Computed values

Crystal & Symmetry & Case & Functional & Remark & Result \\
\hline
amorphous ternary oxide containing gallium and zinc in a mole ratio of 2 to 1 & - & O atom (bonded to 2 Ga and 1 Zn; 3.53 Å from the defect) at interstitial H (charge -1; as a hydroxyl; nearest metals Ga at 2.4 Å, Zn at 2.4 Å, Zn at 2.5 Å, Ga at 3.0 Å and Ga at 3.4 Å) & r2SCAN & not checked against measurements; a learned potential made the glass; metals trap two of the electrons; includes a lasting rearrangement of the glass; without the cell's charged background, about 0.2 eV higher per unit of positive charge; with the core hole its sign may differ & initial-state O 1s core-level binding energy shift relative to the O average in the defect-free film 0.06 eV; ΔE_B(O 1s, initial state) with respect to the same site in the defect-free cell -0.10 eV \\
the gas-phase oxidative addition RuH2(PF3)3 + SiH2Cl2 → RuH3(SiHCl2)(PF3)3 & - & - & PW6B95-D3(BJ)//ωB97X-D3(BJ) & the same calculation in ωB97M-V missed its lab check on transition metals' reaction enthalpies & reaction enthalpy ΔH_r (298 K) -128.2 kJ/mol \\
the reaction CH3N(CH3)CH2CH2NCH3* → CH3N(CH3)CH2CHNCH3* + H* on Al-terminated Ni2Al3(10-11) & - & - & optB88-vdW//rev-vdW-DF2 & not checked against measurements & ΔE_rxn (species adsorbed separately) -0.31 eV \\
CeO2 (cerium oxide) & Fm-3m & fluorite, sheared on the (001) plane in the [100] direction, all other stresses relaxed to zero & RPBE & the same calculation in r2SCAN missed its lab check; in r2SCAN an instability sets in before the peak & theoretical strength in shear τ_th (first local maximum of the Cauchy stress) 11.0 GPa \\
TaN (tantalum nitride) & P-6m2 & diffusion of interstitial P, ground state P_N with the N atom pushed out, slow axis [001] & PBEsol + harmonic transition-state theory on rescaled r2SCAN geometries and vibrations & not checked against measurements; the small cell strains the interstitial, raising its energy; the small cell strains the saddle, raising its energy; a lower path may have been missed; most of the impurity would be trapped at vacancies, so a measured diffusivity would be lower & log10 of the diffusion coefficient in m²/s at 100 °C -81.1; log10 of the diffusion coefficient in m²/s at 400 °C -47.6; log10 of the diffusion coefficient in m²/s at 800 °C -32.2; activation energy for diffusion from the Arrhenius slope at 400 °C 5.55 eV; log10 of the diffusion pre-exponential factor D_0 (m²/s) at 400 °C -6.1 \\
pristine α-Al2O3(1-102) & - & ordered monolayer of the phosphonic acid C8H19O3P (R-PO(OH)2 → RPO3H* + H*, R = octyl, H* on a surface anion), molecules packed at 2.74 per nm², 2 to a cell & rev-vdW-DF2 & this kind of calculation missed its lab check; such changes were mostly too negative; protons moved, so the layer isn't quite the equation's product & ΔWF upon coating (vacuum-level offset, band bending not included) -0.27 eV \\
monoclinic HfO2 & P21/c & Sn on Hf's site next to interstitial N, charge +2, spin 1/2, about C1 symmetry, nucleus: Hf with 7 O at 2.02 to 2.24 Å and 1 N at 2.60 Å, 2.6 Å from the atom with the most spin & DD-PBE0 on HSE06 geometries & the isotropic part lacks core polarization & A_iso(¹⁷⁷Hf) 9.55 MHz; ¹⁷⁷Hf anisotropic hyperfine parameter b (A∥ = a + 2b) 0.77 MHz \\
gas-phase dissociative electron attachment e⁻ + Ga(OH)(Me-amd)2 → Ga(Me-amd)2 + OH⁻ & - & Me-amd: N,N'-dimethylacetamidinato & PBE0-D3(BJ)//ωB97X-D3(BJ) & not checked against measurements & thermochemical threshold at 0 K 2.87 eV \\
bare, unpassivated (100) TiN & - & surface Ti atom (bonded to 5 N, and to I of the adsorbate; 0.1 Å below the adsorbate-free surface's top heavy atom; one of 2 alike) beside the adsorbed product of the step SiH2I2 → SiH2I* + I*, coverage 0.86 × 10¹⁴ cm⁻² & r2SCAN ΔSCF on r2SCAN+rVV10 geometries & its lab check passed, but had no case like this; the program warned about the relaxation's electronic state; its calibration, in a metal, may not carry over; the product may have lower forms & E_B(Ti 2p3/2) (E_F = 0, calibrated to one experimental line) 454.94 eV \\
aqueous oxidation of the Si-As bond of SiF3-AsH2 (a cluster model of arsenic-doped silicon) by H2O2 & - & reactants plus 3 explicit H2O, etchant conc. 1 M, multistep oxidative route & ωB97M-V/SMD//B3LYP-D4 & this method missed its lab check; the change with temperature is unreliable & ΔG‡ at 80 °C (maximum rise in G from the reactants or any prior minimum) 83.8 kJ/mol; lg(k/s⁻¹) per bond from Eyring theory at 80 °C and c(etchant) = 1 mol/L 0.5 \\
amorphous ternary oxide containing gallium and zinc in a mole ratio of 5 to 1 & - & Ga atom (bonded to 5 O; 3.51 Å from the defect) at interstitial H (charge -1; as a hydroxyl; nearest metals Zn at 2.5 Å, Ga at 2.5 Å, Ga at 2.6 Å, Ga at 2.6 Å and Ga at 2.8 Å) & HSE06 on r2SCAN geometries & such values missed their lab check; a learned potential made the glass; metals trap two of the electrons & C_Q (e²qQ/h) of ⁷¹Ga 17.9 MHz \\
protonolysis reaction SiCl(CH3)3(g) + CH3CH2OH(g) → SiCl(CH3)2(OCH2CH3)(g) + CH4(g) & - & - & r2SCAN-D4//ωB97X-D3(BJ) & the same calculation in ωB97M-V missed its lab check on activation energies & Δ‡H at 298 K (singlet PES, referenced to separated reactants) 143.9 kJ/mol \\